Simulation summary

We ran r2SCAN on an O atom (bonded to 2 In, 1 Ga and 1 Zn; 2.45 Å from the defect) at an O vacancy (charge +2; the missing O was bonded to 2 In and 2 Ga; nearest metals Ga at 2.0 Å, Ga at 2.3 Å, In at 2.5 Å, In at 2.5 Å and Ga at 3.0 Å) in amorphous InGaZnO4 quenched at 3 K/ps (remark: not checked against measurements; a learned potential made the glass; without the cell's charged background, about 0.2 eV higher per unit of positive charge; with the core hole its sign may differ) and found that its initial-state chemical shift of the O 1s binding energy from its mean in the defect-free film is -0.13 eV and its ΔEB(O 1s, initial state) with respect to the same site in the defect-free cell is -0.19 eV.